{"compound": "fluorinated monoclinic HfO2(-111), with 18.3 F per nm²", "system": "reaction HfBr* + F* + SiBr4(g) → HfBr2* + SiFBr3(g) at a top Hf atom (originally bonded to 6 F; already out on the surface, 6.3 Å from its lattice site), in a rebuilt form of the surface, 1.31 nm² cell", "method": "rev-vdW-DF2//r2SCAN+rVV10", "remark": "not checked against measurements; the surface has many rebuilt forms, and lower ones may exist; the surface is metastable, as it has a lower form", "reaction energy of the ligand's uptake [eV]": -0.19}
{"compound": "amorphous-phase GaF3", "system": "reaction Ga* + F* + HCOOH(g) → Ga(HCOO)* + HF(g) at a top Ga atom (originally bonded to 5 F), surface area of 1.39 nm² per cell", "method": "rev-vdW-DF2//r2SCAN+rVV10", "remark": "not checked against measurements; one site of one small amorphous model", "reaction energy of the ligand's uptake [eV]": -0.31}